Q: What does PBEsol give for orthorhombic PZT 50/50 (Pb2ZrTiO6) (Pmm2, no. 25) (+1.5% [100] uniaxial strain, lateral dimensions fixed)?
A: The energy relative to the unstrained cell is 2.011 meV/atom and the uniaxial stress, positive in tension is 3.221 GPa.

Q: What does PBE give for orthorhombic O6PbSrZr2 (Pmm2, no. 25) (-1.2% axial strain in the [010] direction) (remark: doubtful)?
A: The mean electron mass is 1.28 m_e.